1. fergusonite gadolinium niobate, P_O defect (3-fold site), site fraction 1/16: GGA-PBEsol largest spin moment on one atom 6.877 μB
2. GdOCl (P4/nmm), (100) surface, 9.7 Å film: PBEsol+D3(BJ)+U largest spin moment on one atom 6.853 μB
3. GdP5 (001) (P2_1/m), 5.2-Å-thick slab: HSE06 hybrid DFT largest spin moment on one atom 6.901 μB
4. Ag2ZnCl4 (I-4), Se_Cl defect, 12.5% Se doping: PBEsol+U+SOC (remark: doubtful: the cells may differ in a second way, such as a distortion that only some of them made, so their differences needn't come from the stated change) largest spin moment on one atom 0.376 μB
5. ZnVO3 (001) (P-1), 5.0-Å-thick slab: r2SCAN meta-GGA largest spin moment on one atom 0.786 μB
6. BaAgVTe3 (001) (P2_1/m), 9.5-Å-thick slab: MS1 largest spin moment on one atom 2.077 μB
7. VRu3Si2 (110) (P4/mmm), 8.2-Å-thick slab: HSE06 hybrid DFT (remark: doubtful) largest spin moment on one atom 1.739 μB
8. BaMnP2Se8 (P-3): PBEsol+SOC largest spin moment on one atom 2.916 μB, largest orbital moment on one atom, in size 0.002 μB
9. double perovskite Ca2FeReO6 (010), 8.3-Å-thick slab: r2SCAN meta-GGA (remark: doubtful) largest spin moment on one atom 3.811 μB
10. Ni2VPO7 (Cm), Pd_Ni defect, site fraction 1/6: GGA-PBEsol largest spin moment on one atom 1.548 μB
11. MgV4O10 (P-1): EV93 largest spin moment on one atom 0.948 μB
12. TlMnSbI6 (P312): optB88-vdW largest spin moment on one atom 4.556 μB
13. CoAgCu (110) (C2/m), 10.1-Å-thick slab: HSEsol (remark: doubtful: the cells may be in different spin or electronic states, so their differences needn't come from the stated change) largest spin moment on one atom 2.097 μB
14. copper(II) tetracyanoborate (C2/m), free-standing 2D crystal, 1-layer-thick film: SOGGA largest spin moment on one atom 0.666 μB
15. Y2O2BrI (P4mm), Te substituting for Br, 1 in 4: HSE06+D3(BJ) (remark: doubtful: differences from other cells or methods may come from unequal k-meshes, smearings or other settings) largest spin moment on one atom 0.637 μB
16. GdZnPO (R-3m), (11-20) surface, 9.7 Å film: HSE06 hybrid DFT largest spin moment on one atom 6.853 μB
17. Cr2TeO6 (001) (P4_2/mnm), 9.1-Å-thick slab: GGA-PBEsol largest spin moment on one atom 2.468 μB
18. CrTiZrN3 (I4mm), (110) surface, 6.5 Å film: HSE12 largest spin moment on one atom 3.184 μB
19. beta-CuCNS (P6_3mc), Ta_Cu defect, site fraction 1/8: HLE17 (remark: doubtful: differences from other cells or methods may come from unequal k-meshes, smearings or other settings) largest spin moment on one atom 1.120 μB
20. AuCoO2 (10-10) (R-3m), 8.3-Å-thick slab: GGA-PBEsol largest spin moment on one atom 1.870 μB
21. Li2VGeO5 (P4/nmm): BEEF-vdW largest spin moment on one atom 0.971 μB
22. KAgSiF6 (P312), Mg substituting for Ag, 1 in 6: HSE06 hybrid DFT (remark: doubtful: the result may have an error that comes from the set-up or the analysis) largest spin moment on one atom 0.147 μB
23. Yb2FeS4 (I41/amd): HSE06 hybrid DFT (remark: 4f moments left out) largest spin moment on one atom 3.483 μB
24. HfVO4 (C2/m): TASK largest spin moment on one atom 1.114 μB
25. orthorhombic bismuth manganite (100), 8.4-Å-thick slab: HSE06 hybrid DFT largest spin moment on one atom 3.528 μB
26. Al2PSb (R3m), neutral Al-on-Sb antisite (site 1 of 2), 72-atom cell: HSE06 hybrid DFT largest spin moment on one atom 0.147 μB
27. InGa3AlN5 (R3m), neutral N vacancy (site 3 of 5), 40-atom cell: HSE06 hybrid DFT largest spin moment on one atom 0.050 μB
28. Ir2CoZn (100) (I-4m2), 9.2-Å-thick slab: r2SCAN meta-GGA largest spin moment on one atom 1.900 μB
29. monoclinic magnesium tungsten oxide, As_O defect (next to 1 W), site fraction 1/16: GGA-PBEsol (remark: doubtful: differences from other cells or methods may come from unequal k-meshes, smearings or other settings) largest spin moment on one atom 0.252 μB
30. NiC2N2SeS (Cm): HSE06 hybrid DFT largest spin moment on one atom 1.548 μB
31. KAgOsCl6 (P312): r2SCAN meta-GGA largest spin moment on one atom 1.260 μB
32. Sr4RuMnO8 (Cmmm): r2SCAN meta-GGA (remark: not the ground state) largest spin moment on one atom 2.894 μB